First-principles data

At the r2SCAN+rVV10 level, the etch step (*O)3Si(OH) + HF(g) → (*O)2SiF(OH) + *OH (HF breaking the Si-O back bond, with a neighbouring group of the surface as the proton's relay) on OH-terminated α-cristobalite SiO2(101) (4.9 single silanols/nm²) (periodic surface cell, 1.63 nm² in area) shows a d(Si–F) of the new bond in the product of 1.60 angstrom, a length of the new O-H bond in the product (shorter of two) of 0.96 Å and a length of the new O-H bond in the product (longer of two) of 0.96 Å.
According to r2SCAN+rVV10, the etch step (*Si)2(*SiCl)Si• + CF4(g) → (*Si)2(*SiCl)SiF + CF3(g) (the dangling bond taking F from CF4) on Si(100)-(2×1), with one Cl on each dimer atom (1.18 nm² cell) has a newly formed Si–F bond distance in the product state of 1.60 angstrom.
At the r2SCAN+rVV10 level, the etch step (*Ge)(*Si)SiF2 + HF(g) → (*Ge)SiF3 + *SiH (HF breaking the Si-Si back bond; once the site has reacted with 1 F2) on F/Si0.5Ge0.5(100)-(2×1) at a coverage of one F on each dimer atom (at the Si that starts bonded to F at 1.59, F at 1.59, Si at 2.34 and Ge at 2.38 Å, whose 2.34 Å bond breaks, 1.22 nm² cell) (remark: one random arrangement of the alloy) shows a newly formed Si–F bond distance in the product state of 1.59 angstrom and a newly formed Si–H bond distance in the product state of 1.49 angstrom.
At the r2SCAN+rVV10 level, the etch step (*C)3Si(OH) + HF(g) + H2O(g) → (*C)3SiF + H2O(g) + H2O(g) (HF replacing OH, with H2O as the proton's relay) on (0001)-oriented 4H-SiC whose topmost Si atoms each carry one OH (simulation box with 0.98 nm² in-plane area) (remark: on the hexagonally stacked one of this polytype's two terraces) shows a newly formed Si–F bond distance in the product state of 1.61 angstrom.
At the r2SCAN+rVV10 level, the etch step (*N)2(*NH)SiCl + HF(g) → (*N)2(*NH)SiF + HCl(g) (HF replacing Cl) on β-Si3N4(0001) with 6.0 Cl and 6.0 NH per nm² (1.50 nm² cell) shows a newly formed Si–F bond distance in the product state of 1.60 angstrom.